rhombohedral Ta2NiAl3 in No. 166 by DFT (r2SCAN) => average QTAIM charge of Ta 0.29 e, average QTAIM charge of Ni -3.54 e, average QTAIM charge of Al 0.99 e
cubic La4MgFe in No. 216 by DFT (r2SCAN) => net magnetic moment μ 0.00 μB per atom
(NH4)2SnCl6 in Fm-3m by r²SCAN+rVV10 => zz component of the N electric-field-gradient tensor in its principal axis system 0.00 ×10²¹ V/m², zz component of the H electric-field-gradient tensor in its principal axis system 3.11 ×10²¹ V/m², EFG asymmetry (H) 0.00, H NQCC (absolute value) 0.215 MHz, highest zero-field quadrupole resonance frequency of the H nuclei 0.161 MHz, zz component of the Sn electric-field-gradient tensor in its principal axis system 0.00 ×10²¹ V/m²
Ba2CeCu2Se5 in C2/m by r²SCAN+rVV10 => m_h* (∥ b) 0.77 m_0, hole effective mass at 3 degrees from the crystallographic a direction 1.4 m_0, valence-band hole effective mass at an angle of 3° to the reciprocal axis c* 10 m_0
monoclinic Sc2Mn4Zn3C3 in No. 15 by DFT (r2SCAN) => number of electrons in occupied 2p states per C atom 3.4, C 2p-band center vs. E_F (occupied states) -4.44 eV
monoclinic Rb2TbBiSe4 in No. 10 by r²SCAN+rVV10 shifted to the HSE06 gap => RI (long-wavelength limit) 2.58, electronic dielectric constant 6.68, n(589 nm) 2.86, long-wavelength birefringence 0.218, birefringence Δn at 589 nm 0.349, photon energy hν at the 1 per micron onset of direct absorption 2.72 eV
monoclinic Na2Al2Sb3 in No. 14 by r²SCAN+rVV10 => formation enthalpy -0.39 eV per atom
triclinic V6O11 in No. 2 by r²SCAN+U => average QTAIM charge of V 2.13 e, average QTAIM charge of O -1.16 e
orthorhombic ScNpO4 in No. 65 by r²SCAN+U => average Bader volume per Sc atom 8.7 Å^3, average Bader volume per Np atom 15.1 Å^3, average Bader volume per O atom 14.0 Å^3
hexagonal RaTcH9 in No. 194 by r²SCAN shifted to the HSE06 gap => RI at 589 nm (polarization ⊥ c) 1.94, refractive index n in the crystallographic c direction at λ = 589 nm 2.00
IrPt3Sn4 in P2/m by DFT (r2SCAN) (remark: metallic, and in good metals electrons carry most of the heat) => bulk-to-shear modulus ratio 2.89, longitudinal sound velocity 4.13 km/s, S-wave velocity V_S 2.01 km/s, average speed of sound 2.26 km/s, Debye characteristic temperature 247 K, minimum lattice thermal conductivity 0.61 W m⁻¹ K⁻¹
monoclinic Ba2AgNi3F12 in No. 12 by r²SCAN+U => CBM effective mass 14.00 m_0
tetragonal CuIn4AlSe8 in No. 111 by r²SCAN+rVV10 shifted to the HSE06 gap => RI at 589 nm (polarization ⊥ c) 2.85, refractive index n in the crystallographic c direction at λ = 589 nm 3.02
monoclinic BaNiIn in No. 12 by DFT (r2SCAN) => number of electrons in occupied 5p states per Ba atom 6.0, Ba 5p-band center vs. E_F (occupied states) -13.87 eV, number of electrons in occupied 3d states per Ni atom 9.0, Ni 3d-band center vs. E_F (occupied states) -1.49 eV, number of electrons in occupied 5s states per In atom 1.6, In 5s-band center vs. E_F (occupied states) -5.40 eV
monoclinic RuAsTe in No. 14 by r²SCAN shifted to the HSE06 gap => calculated absorption onset energy minus bandgap 0.23 eV, photon energy hν at the 10 per micron onset of direct absorption 1.97 eV, direct-transition absorption coefficient α(589 nm) 22 per μm, photovoltaic efficiency limit of a 0.5 μm film from direct optical transitions 21.8 %
Zr2Pt9In in P4/mmm by DFT (r2SCAN) => absorptive part ε_2 of the interband dielectric function averaged from 800 to 2500 nm 27
monoclinic Ti8C3N4 in No. 12 by DFT (r2SCAN) => number of electrons in occupied 3d states per Ti atom 2.6, Ti 3d-band center vs. E_F (occupied states) -3.47 eV, number of electrons in occupied 2p states per C atom 3.4, C 2p-band center vs. E_F (occupied states) -3.74 eV, number of electrons in occupied 2p states per N atom 4.2, N 2p-band center vs. E_F (occupied states) -5.34 eV
Zr5BBi3 in P63/mcm by DFT (r2SCAN) => Zr–B nearest-neighbor distance 2.46 angstrom, shortest Zr–Zr distance 2.94 angstrom, Zr–Bi nearest-neighbor distance 3.01 angstrom
monoclinic Y2CuS4 in No. 14 by DFT (r2SCAN) => formation enthalpy -1.74 eV per atom
orthorhombic CaAl2S4 in No. 66 by DFT (r2SCAN) => cell volume per atom 22.0 Å³ per atom
Sr2GaSn in P21/m by DFT (r2SCAN) => modulus of elasticity in shear 25.8 GPa, Young modulus 62.3 GPa, ν 0.21, crystal density 4.58 g/cm3, B 35.3 GPa, elastic anisotropy (universal index) 0.16
CuAu4Si in P-1 by DFT (r2SCAN) => electronic density of states N(E_F) with SO coupling 0.27 per eV per atom
trigonal V2W3Mo4 in No. 164 by DFT (r2SCAN) (remark: metallic, and in good metals electrons carry most of the heat) => bulk-to-shear modulus ratio 2.25, longitudinal sound velocity 5.87 km/s, S-wave velocity V_S 3.10 km/s, average speed of sound 3.47 km/s, Debye characteristic temperature 417 K, minimum lattice thermal conductivity 1.1 W m⁻¹ K⁻¹
Sc2CoPdGa4 in Amm2 by DFT (r2SCAN) => Drude plasma frequency 2.94 eV, rms electron group velocity at E_F 3.35 ×10⁵ m/s, resistivity–mean free path product (ρλ) 21.0 ×10⁻¹⁶ Ω m², plasma frequency along the direction where it is lowest 2.59 eV, highest plasma frequency ω_p in any direction 3.48 eV, resistivity scaling figure of merit ρλ for the best axis 15.5 ×10⁻¹⁶ Ω m²
orthorhombic LaYNiRh in No. 38 by DFT (r2SCAN) => electronic density of states at the Fermi level N(E_F) 0.58 per eV per atom
monoclinic Y3Fe2Ni4 in No. 12 by DFT (r2SCAN) => Y 4d projected DOS at the Fermi level (states/eV per Y atom) 0.60, Fe 3d projected DOS at the Fermi level (states/eV per Fe atom) 0.77, Ni 3d projected DOS at the Fermi level (states/eV per Ni atom) 0.33
orthorhombic Ce2HfNbN5 in No. 36 by hybrid DFT (HSE06) => maximum absolute site-projected moment within Ce spheres 0.91 Bohr magnetons
orthorhombic Rb2TiSb2 in No. 72 by r²SCAN+rVV10 => E above hull 3 meV atom⁻¹, E_coh 3.01 eV per atom, crystal density 3.84 g/cm3, formation energy with SOC -0.575 eV per atom
triclinic C10H10N4O2S2 in No. 2 by r²SCAN+rVV10 => number of electrons in occupied 2p states per N atom 2.8, barycentre of the filled part of the N 2p band referenced to the valence band edge E_v -5.01 eV, number of electrons in occupied 3p states per S atom 3.8, barycentre of the filled part of the S 3p band referenced to the valence band edge E_v -3.34 eV
trigonal KCdZn2(BO3)2F in No. 163 by DFT (r2SCAN) => formation enthalpy -2.20 eV per atom
Sc3Pd4 in R-3 by DFT (r2SCAN) => C_abs/V of a small sphere in water (400–700 nm) 19 μm²/μm³, C_abs/V of a small sphere in water (700–1350 nm) 6.9 μm²/μm³
orthorhombic Pd8Bi4S in No. 25 by DFT (r2SCAN) => number of electrons in occupied 3p states per S atom 4.4, S 3p-band center vs. E_F (occupied states) -4.96 eV